DFT results

Ga4 Ge1 Se4 (I-4); r²SCANh; static k value 10.9
WO3 (P21/c); r²SCAN+U; static k value 41.4; vs measured: WO3 (monoclinic, P21/c): static permittivity = 1000 (298 K, approximate value)
Al<sub>2</sub>TiO<sub>5</sub> (aluminium titanate) (Pnma); DFT-r2SCAN; static k value 25.8
B1 Be2 Cu1 S4 (I-42m); DFT-r2SCAN; static k value 7.9
Bi2 O4 Sr1 (R-3m); HSE06+D3; static k value 10.4
Be3 O4 Sr1 (P-62c); DFT-r2SCAN; static k value 8.3
KNa11Al4F24 (R3); DFT-r2SCAN; static k value 7.2
C4 Na2 Pd1 (C2/m); DFT-HSE06; static k value 8.0
Li2Ti3Pd2AuAl3 (Imm2); B3LYP; static k value 31.1
Ag1 Au4 Br2 I3 (C222<sub>1</sub>); HSEsol; static k value 6.0
Ag2 Cr3 Hf4 O24 Si3 (P1); DFT-r2SCAN; static k value 10.2
Ag2 S2 Sn1 Te2 Zn1 (Fmm2); HSEsol; static k value 11.2
Be2Ga2O5 (Ima2); DFT-r2SCAN; static k value 14.1
Al2 N3 Sc1 (Cmc2<sub>1</sub>); DFT-r2SCAN; static k value 11.2
chalcopyrite AGS (I-42d); r²SCANh; static k value 8.5; vs measured: static permittivity = 8.37 (chalcopyrite)
Hf3 O9 Y2 (P-1); DFT-r2SCAN; static k value 22.9